Computed values

With HSE06, we obtain for Mo on In's site next to a vacancy of In in bixbyite In2O3 (Ia-3) (on the In site with 6 O neighbours at a mean 2.19 Å and the In site with 6 O neighbours at a mean 2.19 Å, net spin 0 μB at charge +2 and 1 μB at charge +1, in a metastable form at charge +1) (remark: one charge is never the lowest (negative U)) a (2+/+) level relative to the valence band maximum of 2.03 eV and a (2+/+) level's depth below the conduction band minimum of 0.57 eV.
Calculations on tungsten at an interstitial site in Al4Sb3As (P-43m) (atomically ordered alloy) with DD-RSH-CAM (remark: a lower state may be missing; spin-orbit coupling matters here, and is left out; less sure for a partly filled d or f shell; this method missed its lab check) yield a (2+/+) level relative to the valence band maximum of 0.38 eV, a (2+/+) level's depth below the conduction band minimum of 1.09 eV, a (+/0) level relative to the valence band maximum of 0.78 eV and a (+/0) level's depth below the conduction band minimum of 0.69 eV.
With r2SCAN with HSE06 band edges + a hydrogenic model with r2SCAN's band mass, we obtain for silver at an interstitial site in Zn7MgSe8 (F-43m) (atomically ordered alloy) (remark: a lower state may be missing; less sure for a partly filled d or f shell; the host's gap may be too narrow) a (+/0) level relative to the valence band maximum of 2.47 eV and a (+/0) level's depth below the conduction band minimum of 0.02 eV.
With DD-r2SCAN, we obtain for a defect pair of a carbon self-interstitial and a substitutional sulfur impurity at the carbon site in 4H-SiC (at the h site of C, total magnetic moment 1 μ_B for q = +1 and 0 μ_B for q = 0, metastable configuration for q = 0) a (+/0) level relative to the valence band maximum of 1.83 eV and a (+/0) level's depth below the conduction band minimum of 1.68 eV.
Calculations on platinum at an interstitial site in wurtzite BeO with r2SCAN with HSE06 band edges (remark: a lower state may be missing; spin-orbit coupling matters here, and is left out; less sure for a partly filled d or f shell; the host's gap may be too narrow) yield a (+/0) level relative to the valence band maximum of 3.60 eV, a (+/0) level's depth below the conduction band minimum of 5.97 eV, a (0/2-) level relative to the valence band maximum of 6.86 eV and a (0/2-) level's depth below the conduction band minimum of 2.71 eV.
With G0W0@r2SCAN + r2SCAN relaxation energies, we obtain for cobalt at an interstitial site in normal spinel Al2MgO4 (remark: a lower state may be missing; less sure for a partly filled d or f shell; the host's gap may be too narrow; not converged with the cell's size; not checked against measurements) a (0/-) level relative to the valence band maximum of 7.68 eV.
With r2SCAN with HSE06 band edges, we obtain for cobalt at an interstitial site in CuAu-I AlGaAs2 (atomically ordered alloy) (remark: a lower state may be missing; less sure for a partly filled d or f shell; a charge may not be stable) a (+/0) level relative to the valence band maximum of 1.64 eV, a (+/0) level's depth below the conduction band minimum of 0.21 eV, a (0/-) level relative to the valence band maximum of 1.74 eV and a (0/-) level's depth below the conduction band minimum of 0.11 eV.
Calculations on a substitutional titanium impurity at the aluminum site in Al2SbAs (P-4m2) (atomically ordered alloy) with r2SCAN+rVV10 with HSE06 band edges (remark: spin-orbit coupling matters here, and is left out; less sure for a partly filled d or f shell; a charge may not be stable; this method missed its lab check) yield a (0/-) level relative to the valence band maximum of 1.33 eV and a (0/-) level's depth below the conduction band minimum of 0.00 eV.
Calculations on a defect pair of fluorine at an interstitial site and a substitutional beryllium impurity at the gallium site in GaN (most stable configuration of each charge state) with HSE06 (remark: the pair may not be bound; not checked against measurements) yield a (-/2-) level relative to the valence band maximum of 2.18 eV, a d(ET − EV)/dp, -1/-2 level of 8 meV/GPa and a pressure coefficient of the (-1/-2) transition level relative to the conduction band, as depth below the CBM of 30 meV/GPa.
With DD-RSH-CAM, we obtain for a substitutional cadmium impurity at the niobium site in ζ-Nb2O5 a (2-/3-) level relative to the valence band maximum of 2.20 eV and a (2-/3-) level's depth below the conduction band minimum of 2.62 eV.
With DD-r2SCAN, we obtain for a defect pair of a substitutional zinc impurity at the aluminum site and a substitutional carbon impurity at the aluminum site in sapphire (Al2O3) (most stable configuration of each charge state) (remark: its two charges lie on unlike sites or axes; not checked against measurements) a (+/0) level relative to the valence band maximum of 2.14 eV, a d(ET − EV)/dp, +1/0 level of -7 meV/GPa and a pressure coefficient of the (+1/0) transition level relative to the conduction band, as depth below the CBM of 58 meV/GPa.
With DD-RSH-CAM, we obtain for a substitutional tungsten impurity at the bismuth site in tellurobismuthite (Bi2Te3) (remark: spin-orbit coupling matters here, and is left out; less sure for a partly filled d or f shell; a charge may not be stable; this method missed its lab check) a (+/0) level relative to the valence band maximum of 0.03 eV and a (+/0) level's depth below the conduction band minimum of 0.66 eV.
Calculations on a substitutional tantalum impurity at the carbon site in Si2CN4 (Aea2) with DD-RSH-CAM (remark: spin-orbit coupling matters here, and is left out; less sure for a partly filled d or f shell; the carriers may be the host's own; a charge may not be stable; this method missed its lab check) yield a (-/3-) level relative to the valence band maximum of 5.35 eV and a (-/3-) level's depth below the conduction band minimum of 2.11 eV.
With r2SCAN with HSE06 band edges, we obtain for molybdenum at an interstitial site in Al3GaP4 (P-43m) (atomically ordered alloy) (remark: a lower state may be missing; less sure for a partly filled d or f shell; a charge may not be stable; an unsure finite-size correction) a (3+/2+) level relative to the valence band maximum of 0.05 eV and a (3+/2+) level's depth below the conduction band minimum of 2.25 eV.
With G0W0@r2SCAN + r2SCAN+rVV10 relaxation energies, we obtain for arsenic at an interstitial site in ZnMgSe2 (P-4m2) (atomically ordered alloy) (remark: a lower state may be missing; the guest may have taken a host atom's site; an unsure finite-size correction; a charge may not be stable; the host's gap may be too narrow; not converged with the cell's size; not checked against measurements) a (3+/2+) level relative to the valence band maximum of 0.79 eV.
With HSE06, we obtain for a defect pair of a substitutional nitrogen impurity at the oxygen site and a substitutional fluorine impurity at the oxygen site in zircon-type HfSiO4 (most stable configuration of each charge state) (remark: the pair may not be bound; its two charges lie on unlike sites or axes; not checked against measurements) a (2+/+) level relative to the valence band maximum of 1.06 eV, a d(ET − EV)/dp, +2/+1 level of 0 meV/GPa and a pressure coefficient of the (+2/+1) transition level relative to the conduction band, as depth below the CBM of 24 meV/GPa.
Calculations on a defect pair of chlorine at an interstitial site and sulfur on a lattice site in Si (most stable configuration of each charge state) with HSE06 yield a (+/0) level relative to the valence band maximum of 0.97 eV, a d(ET − EV)/dp, +1/0 level of 19 meV/GPa and a pressure coefficient of the (+1/0) transition level relative to the conduction band, as depth below the CBM of -37 meV/GPa.
With PBEsol on r2SCAN geometries, we obtain for interstitial Ga in amorphous Al3O3N (averaged over cells with only the lowest-energy site of each counted) (remark: not checked against measurements; a learned potential made the glass) a (3+/+) level relative to the valence band maximum of 1.19 eV.
Calculations on phosphorus at an interstitial site in Bi3SbTe6 (R-3m) (atomically ordered alloy) with DD-RSH-CAM (remark: a lower state may be missing; spin-orbit coupling matters here, and is left out; a charge may not be stable; this method missed its lab check) yield a (3+/-) level relative to the valence band maximum of 0.26 eV and a (3+/-) level's depth below the conduction band minimum of 0.30 eV.
With HSE06, we obtain for oxygen at an interstitial site in ZnSe (remark: a lower state may be missing; the host's gap may be too narrow; this method missed its lab check) a (+/0) level relative to the valence band maximum of 0.14 eV and a (+/0) level's depth below the conduction band minimum of 2.29 eV.
With r2SCAN with HSE06 band edges + a hydrogenic model with r2SCAN's band mass, we obtain for titanium at an interstitial site in rutile GeO2 (P42/mnm) (remark: a lower state may be missing; less sure for a partly filled d or f shell; the host's gap may be too narrow) a (2+/+) level relative to the valence band maximum of 3.67 eV, a (2+/+) level's depth below the conduction band minimum of 0.09 eV, a (+/0) level relative to the valence band maximum of 3.73 eV and a (+/0) level's depth below the conduction band minimum of 0.02 eV.
Calculations on a defect pair of lithium at an interstitial site and a substitutional lanthanum impurity at the hafnium site in m-HfO2 (most stable configuration of each charge state) with r2SCAN (remark: one charge would lose its carrier to a band; not checked against measurements) yield a (2+/+) level relative to the valence band maximum of -0.36 eV, a d(ET − EV)/dp, +2/+1 level of 33 meV/GPa and a pressure coefficient of the (+2/+1) transition level relative to the conduction band, as depth below the CBM of -28 meV/GPa.
Calculations on Al on C's site next to Sn on C's site in C (Fd-3m) (in its lowest form at each charge) with r2SCAN (remark: the pair may not be bound) yield a (0/-) level relative to the valence band maximum of 3.10 eV, a d(ET − EV)/dp, 0/-1 level of 5 meV/GPa and a pressure coefficient of the (0/-1) transition level relative to the conduction band, as depth below the CBM of 0 meV/GPa.
Calculations on Ca on Ga's site in Ga7AlAs8 (F-43m) (an ordered alloy, on the 24g site with 4 As neighbours at a mean 2.46 Å) with HSE06 (remark: spin-orbit coupling matters here, and is left out; may be too deep; not checked against measurements) yield a (0/-) level relative to the valence band maximum of 0.24 eV and a (0/-) level's depth below the conduction band minimum of 1.25 eV.
With HSE06, we obtain for a substitutional iron impurity at the lead site in TiZrPb2O6 (R3m) (lattice site of multiplicity 3 and Wyckoff letter a, bonded to 9 O, bond lengths averaging 2.77 Å) (remark: a lower state may be missing; less sure for a partly filled d or f shell; the host's gap is unsure; this method missed its lab check) a (2+/+) level relative to the valence band maximum of 0.66 eV, a (2+/+) level's depth below the conduction band minimum of 3.26 eV, a (+/0) level relative to the valence band maximum of 1.70 eV and a (+/0) level's depth below the conduction band minimum of 2.22 eV.
With r2SCAN, we obtain for iron at an interstitial site in GaAs (total magnetization (μB): 4 for q = +2, 3 for q = +1, metastable minimum for q = +1) (remark: this method missed its lab check) a (2+/+) level relative to the valence band maximum of 0.16 eV and a (2+/+) level's depth below the conduction band minimum of 0.80 eV.
Calculations on a-C:H (36% H) containing one added Rh atom (averaged over cells with only the lowest-energy site of each counted) with HSE06 on r2SCAN geometries (remark: not checked against measurements; the glass is a bond-switching model) yield a (+/0) level relative to the valence band maximum of 0.28 eV and a (0/-) level relative to the valence band maximum of 2.40 eV.
Calculations on a substitutional boron impurity at the oxygen site in ZnO with DD-RSH-CAM (remark: an unsure finite-size correction; the host's gap may be too wide) yield a (5+/3+) level relative to the valence band maximum of 1.70 eV and a (5+/3+) level's depth below the conduction band minimum of 2.24 eV.
Calculations on Fe on Hf's site in HfZrO4 (Pc) (net spin 5 μB at charge -1 and 4 μB at charge -2) with r2SCAN (remark: this method missed its lab check) yield a (-/2-) level relative to the valence band maximum of 2.94 eV and a (-/2-) level's depth below the conduction band minimum of 1.52 eV.
With r2SCAN, we obtain for a substitutional silver impurity at the gallium site in GaP (M_tot = 2 μ_B at q = 0, M_tot = 1 μ_B at q = -1) (remark: the spin is unsure; this method missed its lab check) a (0/-) level relative to the valence band maximum of 0.34 eV and a (0/-) level's depth below the conduction band minimum of 1.51 eV.
Calculations on oxygen at an interstitial site in BiSbTe3 (P2/m) (atomically ordered alloy) with DD-RSH-CAM (remark: an unsure finite-size correction; a lower state may be missing; spin-orbit coupling matters here, and is left out; a charge may not be stable; this method missed its lab check) yield a (0/2-) level relative to the valence band maximum of 0.27 eV and a (0/2-) level's depth below the conduction band minimum of 0.20 eV.
With HSE06, we obtain for a defect pair of hydrogen at an interstitial site and a substitutional titanium impurity at the silicon site in β-Si3N4 (total magnetization (μB): 0 for q = +1, 1 for q = 0, metastable minimum for q = 0) a (+/0) level relative to the valence band maximum of 2.78 eV and a (+/0) level's depth below the conduction band minimum of 2.99 eV.